First-principles data

Q: What does optB88-vdW//rev-vdW-DF2 give for Ir(CH2CHCH2)(CO)* dissociation into Ir(CO)* and CH2CHCH2* on Ir(211) (remark: the same calculation in rev-vdW-DF2 missed its lab check)?
A: The transition-state energy relative to the adsorbed reactant is 0.14 eV.